Simulation summary

Zn2BaO3 [Cmc21, No. 36] by r2SCAN, harmonic -> lowest Γ-point optical phonon frequency (r2SCAN, negative if imaginary) 63 cm-1, maximum Γ-point phonon frequency ω_max (r²SCAN, no non-analytic term correction) 580 cm-1, ω_min at cell-doubling q-points (r2SCAN, negative if imaginary) -16 cm-1, frequency of the most unstable phonon mode from r2SCAN (negative, or 0 if all modes are stable) -16 cm-1, upper limit of the r2SCAN phonon spectrum 588 cm-1